Task: estimate the rev-vdW-DF2//r²SCAN+rVV10 result for bare HfO2(001) (monoclinic, rearranged, 8.5 HF adsorbed per nm²) (cell area 1.05 nm²) (remark: a rebuilt layer, which a real surface needn't reach).
Answer: surface-modification-induced change in vacuum level relative to the electrostatic potential at the slab center -0.50 eV